Computed values

| Formula | System | Method | Remark | Result |
|---|---|---|---|---|
| gaseous AlMe(SiMe3) | name: methyl(trimethylsilyl)aluminium | ωB97M-V//ωB97X-D3(BJ) | - | cation relaxation energy (E_relaxed − E_neutral geometry) -0.84 eV; anion energy change on optimisation from the neutral molecule's geometry -0.42 eV |
| borophosphosilicate glass with three B and two P to 14 Si (modelled as Si28B6P4O75) | reaction P-O + NH3 → P-NH2 + H-O of one molecule with one P-O bond, at one 1.58 Å bond picked as typical, with the attacked P bonded to 4 O, and the leaving O to 1 B and 1 P at an angle of 140° to the bond | r²SCAN+rVV10 | this method missed its lab check on reaction energies; the glass is a bond-switching model; other bonds change too | energy of the product minus that of the free molecule plus the empty glass -0.17 eV |
| tetragonal HfO2 in P42/nmc with Gd at 6.25% and Si at 3.12% of the cation sites and O vacancies at 1.56% of the O sites for charge neutrality | relaxed lattice parameters and positions (zero stress), one Hf29Gd2SiO63 SQS, no configurational averaging | r2SCAN meta-GGA | the same calculation in r2SCAN+rVV10 missed its lab check; the tetragonal cell is distorted, and is tetragonal only on average | relative energy with respect to the ferroelectric Pca2_1 phase -9.9 meV per formula unit |
| gaseous Si(nBu)F3 | name: butyltrifluorosilane | ωB97M-V//ωB97X-D3(BJ) | the ion is at best metastable; a dipole-bound anion wouldn't show in this basis | adiabatic electron affinity Eea -0.93 eV |
| clean Cu(111) | ordered monolayer of the thiol C6HF5S (R-SH → RS* + ½ H2, R = pentafluorophenyl), areal density 2.6 nm⁻², 1-molecule supercell | rev-vdW-DF2 | without the metal adatoms that real thiolates bind | average number of bonds anchoring the adsorbate to the surface 2 per molecule; average length of the bonds between the molecule's sulfur and surface copper 2.30 angstrom |
| amorphous In-Ga-Zn oxide (In:Ga:Zn = 1:2:1) | O atom (bonded to 2 Ga and 1 Zn at 1.84 to 1.99 Å), defect-free, quenched sample 1 | HSE06 on r²SCAN geometries | such values missed their lab check; a learned potential made the glass | ¹⁷O NMR quadrupolar coupling parameter C_Q 5.38 MHz |
| vacuum-separated Hf0.5Zr0.5O2 (001) slab containing 3 cation layers and constructed from the monoclinic structure (space group P21/c) | clean surfaces, Hf and Zr occupying alternate lattice planes | r²SCAN+rVV10 | not checked against measurements; it may have no barrier to the lower form; only metastable | surface stress f along the 5.11 Å cell axis (f > 0 for tension) 2.10 N/m; τ⊥ (surface stress normal to the 5.11 Å cell edge, tension positive) 2.16 N/m; surface shear stress magnitude along the 5.11 Å cell vector 4.00 N/m |
| gaseous SiCl3(OMe) | name: trichloro(methoxy)silane | ωB97M-V//ωB97X-D3(BJ) | - | cation relaxation energy (E_relaxed − E_neutral geometry) -0.69 eV |
| polar orthorhombic (Pca21) HfO2 with Tb on 12.5% of the cation sites and compensating vacancies on 3.12% of the O sites | stress-free, one quasi-random Hf28Tb4O62 cell | HSE06 hybrid DFT | not checked against measurements | K_VRH 200 GPa; G_VRH 92 GPa |
| gas-phase dissociative electron attachment e⁻ + SeMe(SMe) → SeMe⁻ + SMe | - | B2GP-PLYP-D3(BJ)//ωB97X-D3(BJ) | not checked against measurements | minimum energy thermochemically required for the reaction at 0 K 0.69 eV |
| (101)-oriented α-cristobalite SiO2 with single ≡Si–OH groups at a surface concentration of 4.9 nm⁻² | bis(ethylcyclopentadienyl)ruthenium adsorbed on a full inhibitor layer of (dimethylamino)trimethylsilane (bound by SiMe3(NMe2) + H* → SiC3H9* + C2H7N; 2.5 per nm²), less one molecule per cell,, cell footprint 1.63 nm² | transition-state theory on ωB97M-V//r²SCAN+rVV10 | not checked against measurements; with estimated vibrations | activation energy of non-dissociative desorption at 250 °C (Arrhenius) 0.82 eV; log10 of the molecular desorption rate constant in s⁻¹ at 150 °C 8.4; log10 of the molecular desorption rate constant in s⁻¹ at 250 °C 10.3; log10 of the molecular desorption rate constant in s⁻¹ at 350 °C 11.6 |
| gas-phase dissociative electron attachment e⁻ + SiF2(OEt) → SiF2⁻ + OEt | - | ωB97M-V//ωB97X-D3(BJ) | not checked against measurements; a structure keeps a stray imaginary mode | minimum energy thermochemically required for the reaction at 0 K 2.40 eV |